Computed values

Crystal & Symmetry & System & Theory & Remark & Result \\
\hline
cubic GaAs & F-43m & Mg substituting for Ga at the As core of the full 60° dislocation, Burgers vector 1/2⟨110⟩, line along ⟨110⟩, glide plane (111), core structure: glide set, with a 5/7 ring and a single period, one defect per 16.0 Å of line & dielectric-dependent r²SCAN hybrid on r²SCAN geometries & the same calculation in r2SCAN missed its lab check in Si; includes the potential of a charged line, which depends on the cell & binding energy to the dislocation in charge state -1 (positive = attractive) 0.75 eV \\
clean Pt(111) surface & - & full inhibitor layer of acetic acid (bound by AcOH → C2H3O2* + ½ H2), 1.67 nm² surface unit cell, packing density 7.2 molecules/nm² & rev-vdW-DF2//r²SCAN+rVV10 & r2SCAN+rVV10 missed its lab check on layers' densities and losses & average energy change of the reaction per molecule -0.26 eV; adsorption reaction energy of the weakest-bound molecule in the layer (negative = exothermic) -0.08 eV \\
3C-SiC & F-43m & W on Si's site, in its lowest form at each charge & r2SCAN & not checked against measurements & (2+/+) double donor level above the valence band 0.80 eV; pressure dependence of the (+2/+1) level above E_V, d(E_T − E_V)/dP 5 meV/GPa; d[E_C − ε(+2/+1)]/dP -8 meV/GPa \\
clean (110)-oriented NiAl surface & - & surface Al atom (bonded to 6 Ni and 4 Al, and to Cl of the adsorbate; level with the adsorbate-free surface's top heavy atom) beside reacted SiMeCl3 (split into CH3Cl2Si (on Ni) and Cl (on Al and Ni)), θ = 1.08 nm⁻² & r²SCAN+rVV10 & other products may be lower & minimum Al–Ni bond length 2.43 Å; d_max(Al–Ni) 2.60 Å; shortest Al–Al bond 2.82 Å; maximum Al–Al bond length 2.96 Å; d(Al–Cl_ads) 2.32 Å \\
charge-compensated Gd-doped tetragonal ZrO2 (P42/nmc) with Gd on 6.25% of cation sites and vacancies on 1.56% of O sites & - & coherent with the (111) plane of the polar phase at +3% biaxial strain, in its own most stable orientation, one SQS supercell (Zr30Gd2O63) & LDA & not checked against measurements; the tetragonal cell is distorted, and is tetragonal only on average & minimum pseudocubic lattice parameter 5.106 Å; intermediate edge length of the pseudocubic cell 5.113 Å; maximum pseudocubic lattice parameter 5.207 Å \\
tetragonal P4mm BaTiO3(001) slab between two Ru-terminated RuAl(001) contacts held at the same potential & - & 17 cation planes thick, ending in BaO, CsCl-type RuAl strained to fit the film, abrupt single-domain model, at the interface that the polarization points away from & r²SCAN+rVV10 & not checked against measurements; the electrode is strained by up to 5.9% & d(outermost film cations–first electrode plane) 2.54 Å; electrode rumpling (first atomic layer) 0.36 Å; Bader charge per unit area of the electrode half nearer the interface 0.71 e/nm²; mean Bader charge on the outermost oxygen atoms of the film -1.24 e; maximum protrusion of film oxygen beyond the film's outermost cations 0.31 Å \\
gaseous TaHF4 & - & name: tetrafluorohydridotantalum & ωB97X-D3(BJ) & - & zero-point vibrational energy 0.448 eV; lowest harmonic vibrational frequency 126 cm-1; highest harmonic vibrational frequency 2011 cm-1 \\
amorphous InGaZnO4 of low density (4.75 g/cm³) & - & In atom (bonded to 4 O; 3.33 Å from the defect) at interstitial H (charge +1; as a hydroxyl; nearest metals In at 2.8 Å, In at 2.8 Å, Ga at 2.8 Å, In at 2.9 Å and Ga at 2.9 Å) & r2SCAN & such values missed their lab check, which had only other elements; a learned potential made the glass & ¹¹⁵In nuclear quadrupole coupling constant (C_Q) -112 MHz; quadrupole asymmetry parameter η 0.47 \\
amorphous In-Ga-Zn oxide (In:Ga:Zn = 2:1:2) & - & In atom (bonded to 6 O at 2.10 to 2.36 Å), defect-free, quenched sample 4 & r2SCAN & such values missed their lab check, which had only other elements; a learned potential made the glass & ¹¹⁵In nuclear quadrupole coupling constant (C_Q) -214 MHz; quadrupole asymmetry parameter η 0.24 \\
Heusler LiAg2In & Fm-3m & - & RPBE & not checked against measurements & λ 0.474; transport e-ph coupling strength λ_tr 0.463; logarithmic mean phonon energy, ω_log 6.61 meV \\
CrB-type CaSi & Cmcm & r2SCAN structure, axes c < a < b & r2SCAN & - & ⟨v_F⟩ 4.67 ×10⁵ m/s \\
ε1-Cu3Ge & - & r2SCAN-relaxed structure, a < c < b & r²SCAN with spin–orbit coupling & - & ballistic conductance per unit area across the (111) plane 0.792 ×10¹⁵ S/m² \\
dipolar dissociation (DD) channel e⁻ + SbO2F → O⁻ + [SbOF]⁺ + e⁻ (gas phase) & - & - & CCSD(T)//ωB97X-D3(BJ) & not checked against measurements & thermodynamic energy threshold E_thr at 0 K 11.28 eV \\
the gas-phase reaction [BeF2]2 → 2 BeF2 & - & - & a collision-limit estimate on ωB97M(2)//PBE0-D3(BJ) & not checked against measurements & maximum possible log10 k∞ at 200 °C, k∞ in s⁻¹ 1.0; maximum possible log10 k∞ at 300 °C, k∞ in s⁻¹ 3.8; maximum possible log10 k∞ at 400 °C, k∞ in s⁻¹ 5.7 \\
a single Ru adatom on Cu(100) with Au in a quarter of its top layer & - & - & RPBE & the same calculation in r2SCAN+rVV10 missed its lab check on metal adatoms; the adatom is metastable, as it's lower once it enters or rearranges the surface; the added element's arrangement is assumed & adsorption energy relative to the free atom (negative = bound) -2.995 eV \\
the gas-phase dissociation SiH2Br2 → SiH2Br + Br & - & - & r²SCAN-D4//ωB97X-D3(BJ) & not checked against measurements & ΔE_diss(0 K) 3.85 eV \\
Ge & - & Cu_Ge defect, total magnetic moment 1 μB for q = -2 and 0 μB for q = -3 & DD-r²SCAN & such barriers missed their lab check, and real ones can be far lower & classical barrier for electron capture at charge state -2 (configuration-coordinate diagram) 0.01 eV; Marcus barrier for electron capture in charge state -2 0.01 eV; ΔE_b for h⁺ capture (Marcus), initial charge state -3 1.06 eV \\
amorphous InGaZnO_x (In/Ga/Zn molar ratio 2/2/1) & - & O atom (bonded to 2 In, 1 Ga and 1 Zn at 1.90 to 2.63 Å), quenched sample no. 6, free of defects & HSE06 on r²SCAN geometries & such values missed their lab check; a learned potential made the glass & NQCC C_Q for ¹⁷O 4.40 MHz \\
clean Mo(110) surface versus an a-SiO2 surface with 4.1 OH groups per nm² & - & initial uptake of Mo(CO)6 after the inhibitor butylphosphonic acid (100 Pa; a layer with a one-molecule gap in each cell wherever it stays), precursor gas at 10 Pa & transition-state theory on r²SCAN+rVV10 (no better than guessing on published processes) & this method missed its lab check on sticking probabilities; first steps on ideal surfaces, not a film's selectivity; one patch of a glass that a learned potential made; the slab has a lower form; this approach missed its lab check on selectivity; uptake on Mo(110) may be too low; uptake on SiO2 may be too high & log10 uptake rate on Mo(110) minus log10 uptake rate on SiO2 at 150 °C -57.6; log10 uptake rate on Mo(110) minus log10 uptake rate on SiO2 at 250 °C -47.2; log10 uptake rate on Mo(110) minus log10 uptake rate on SiO2 at 350 °C -40.2 \\
the gas-phase dissociative electron attachment e⁻ + MoCl5(SH) → MoCl4(SH)⁻ + Cl & - & - & PBE0-D3(BJ)//ωB97X-D3(BJ) & not checked against measurements & thermodynamic energy threshold E_thr at 0 K -2.78 eV \\
an isolated pair of neutral Be and Rh atoms & - & lowest electronic state found, classical scattering by the repulsive part of the potential, Rh striking Be at rest, by laboratory energy & scalar-relativistic r²SCAN & not checked against measurements & nuclear stopping cross section at 1242 eV 392 eV Å²; nuclear stopping cross section at 3726 eV 658 eV Å²; nuclear stopping cross section at 12418 eV 988 eV Å²; nuclear stopping cross section at 37255 eV 1250 eV Å² \\
surface-bound MoO2NCl on (001)-oriented, Mo/N-terminated beta-phase Mo2N & - & - & rev-vdW-DF2 & this method missed its lab check & formation energy (reference states: Mo(s), HCl(g), NH3(g), H2O(g), H2(g)) -3.77 eV \\
gaseous MoF2Cl2 & - & name: dichlorodifluoromolybdenum & ωB97M-V//ωB97X-D3(BJ) & not checked against measurements & vertical IE 9.52 eV; adiabatic ionization potential 9.19 eV; vertical electron affinity EA_v 1.57 eV; adiabatic electron affinity (AEA) 2.69 eV; anion vertical detachment energy 3.79 eV \\
monoclinic (P21/c) Hf0.5Zr0.5O2 with La on 12.5% of the cation sites and W on 6.25% of the cation sites & - & stress-free, one quasi-random Hf13Zr13La4W2O64 cell & r²SCAN+rVV10 & the monoclinic phase is strongly distorted & monoclinic angle β 96.2 °; cell volume normalised by the number of cation sites 36.40 Å³ \\
Si0.5Ge0.5(100)-(2×1), with one H on each dimer atom & - & surface Si atom (bonded to 2 Si and Ge, and to O of the adsorbate; 1.0 Å below the adsorbate-free surface's top heavy atom) beside reacted MoO2Cl2 (split into Cl2HMoO (with H from the slab, on Ge) and O (on Si)), coverage 0.82 per nm² & r²SCAN on r²SCAN+rVV10 geometries & one random arrangement of the alloy; other products may be lower & ground-state partial charge on Si from Bader analysis 0.96 e; Bader charge on core-ionised Si, counting the hole's positive charge -0.07 e \\
elementary step Si2H6_ads → 2 SiH3_ads at the Si-terminated tetragonal WSi2(112) surface & - & - & rev-vdW-DF2 & this method missed its lab check & activation energy from the adsorbed reactant 0.55 eV; transition-state energy referenced to the vapour-phase reactant 0.16 eV \\
first transition state in the aqueous cleavage of the Hf-O bond of Hf(OH)3-OY(OH)2(H2O) (a cluster model of doped or mixed HfO2) by F⁻ & - & 3 further explicit waters, etchant at 1 mol/L, a path on which the metal first binds the new group; at this point: Hf-F forms & ωB97M-V/SMD//B3LYP-D4 & - & Hf–O(leaving group) Wiberg bond index 0.53; IAO net charge q(Hf) of the central atom 1.76 e; IAO atomic charge on the departing O atom -0.83 e; Wiberg bond index of the forming Hf–F bond 0.06 \\
first intermediate in the aqueous cleavage of the Si-N bond of Si(SiH3)(NH2)2-NHSiH3 (a cluster model of silicon-rich nitride) by acid hydrolysis with H3O⁺ & - & 3 further explicit waters, etchant at 1 mol/L, associative path; at this point: adduct & B3LYP-D4/C-PCM & - & r(Si–N_leaving) 1.733 Å; new-bond length d(Si–O) 1.917 Å; new bond–leaving group bond angle 90 ° \\
non-crystalline Al2O3 with 7.2 surface OH groups per square nanometer & - & CF3C2H4SH adsorbed, 1.11 nm² of surface per supercell & HSE06-D3(BJ)//r²SCAN+rVV10 & not checked against measurements; one patch of a glass that a learned potential made; the slab has a lower form & molecular adsorption energy (negative if bound) -0.98 eV \\
gas-phase negative ion formation via e⁻ + MnO(OH)2 → Mn(OH)2⁻ + O & - & - & ωB97M-V//ωB97X-D3(BJ) & not checked against measurements; unsure, as CCSD(T) disagrees & thermodynamic energy threshold E_thr at 0 K 2.01 eV \\
α-cristobalite SiO2(101) with 4.9 single silanols per nm² & - & C atom (in a molecule with no bond to the surface; bonded to 2 H, N and C) of intact adsorbed (3-aminopropyl)triethoxysilane, coverage 0.61 per nm² & r²SCAN on r²SCAN+rVV10 geometries & - & ground-state partial charge on C from Bader analysis 0.38 e; Bader charge on core-ionised C, counting the hole's positive charge -0.73 e; adsorbate's uptake of Bader electrons in response to core ionisation (overstates the charge transfer) 0.07 \\
α-ThSi2-type LaSi2 & - & - & RPBE + Boltzmann transport & the same calculation in r2SCAN missed its lab check & EMFP at 295 K, ∥ a (ρλ product / phonon-limited resistivity) 5.35 nm; c-axis electron mean free path at 295 K, ρλ/ρ_ph 5.40 nm; current-weighted average electronic mean free path in the a direction at 295 K 5.97 nm; electron mean free path along [001], weighted by contribution to the current, at 295 K 5.91 nm \\